transition-state theory on r2SCAN+rVV10 (no better than guessing on published processes) gives the initial uptake of Mo(CO)6 after the inhibitor acetylacetone (enol) (100 Pa; a layer with a one-molecule gap in each cell wherever it stays) on bare Mo(110) versus amorphous Si3N4 with 4.3 NH2 and 4.3 NH per nm² (precursor at 10 Pa) (remark: this method missed its lab check on sticking probabilities; first steps on ideal surfaces, not a film's selectivity; one patch of a glass that a learned potential made; the slab has a lower form; this approach missed its lab check on selectivity; uptake on Mo(110) is rough) a lg of the substrate-to-substrate uptake rate ratio, Mo(110) divided by Si₃N₄, T = 150 °C of 11.8, a lg of the substrate-to-substrate uptake rate ratio, Mo(110) divided by Si₃N₄, T = 250 °C of 10.3 and a lg of the substrate-to-substrate uptake rate ratio, Mo(110) divided by Si₃N₄, T = 350 °C of 9.1.